{"compound": "Rh₃Ru", "space_group": "No. 139", "system": "(100) slab, 7.5 Å slab", "method": "PBEsol", "electronic DOS in a window of about ±0.2 eV centered on the Fermi energy [states/eV per atom]": 1.753}
{"compound": "Co₈RhS₈", "space_group": "No. 139", "system": "P_S defect (5-fold site), 1 out of 16", "method": "TM", "remark": "doubtful: it includes the strain energy of another functional's geometry", "substitution energy [eV]": 0.13}
{"compound": "RhZn₈", "space_group": "No. 139", "system": "(110) slab, 11.5 Å slab", "method": "r2SCAN", "E_surf [J m-2]": 1.19}
{"compound": "CoGe₂RuSr", "space_group": "No. 119", "system": "(100) slab, 8.2 Å slab", "method": "LDA", "IP [eV]": 4.27}